Calculated properties

r2SCAN+rVV10 predicts that the P4/mmm TaRu (111)/I4/mcm BaTe2 (101) interface (remark: this method failed a lab check: work of separation) has a W_sep of 2.56 J m⁻². r2SCAN+rVV10 gives the Fm-3m CaO (100)/I41/a CaZnF4 (001) interface a W_sep of 0.890 J m⁻², a shortest nearest-neighbor distance across the interface of 1.95 Å and an interfacial dipole shift of -1.17 eV. r2SCAN+rVV10 predicts that Cmcm YGe3(010) on R-3m RbHoSe2(10-14), fit 2 has a shortest nearest-neighbor distance across the interface of 2.86 Å and an interfacial dipole shift of 0.295 eV. r2SCAN+rVV10 predicts that the P31c Si3N4 (10-10)/F-43m GaN (110) interface has a W_sep of 2.79 J m⁻², a shortest nearest-neighbor distance across the interface of 1.71 Å and an interfacial dipole shift of -0.521 eV. HSE06 with spin–orbit coupling predicts that In0.8125Ga0.1875P/InP on InP(001) has a ΔE_c (second layer relative to the first layer) of -0.0552 eV, a ΔE_v (first layer relative to the second layer) of 0.0711 eV, a calculated E_g(first layer) of 1.37 eV and a calculated E_g(second layer) of 1.38 eV. r2SCAN+rVV10 predicts that the Pmc21 AlGaN2 (100) [wurtzite (11-20)]/Fm-3m CaF2 (110) interface has a W_sep of 1.53 J m⁻², a shortest nearest-neighbor distance across the interface of 1.76 Å and an interfacial dipole shift of 2.29 eV. HSE06 with r2SCAN's spin-orbit shift gives a PtTeS/MoS2 van der Waals heterostructure a calculated E_g(bottom layer) of 2.07 eV and a calculated E_g(top layer) of 1.23 eV. dielectric-dependent PBE0 predicts that a-AlGaO3 on top of GaN (remark: a learned potential made the glass) has a calculated band gap of the dielectric of 5.83 eV.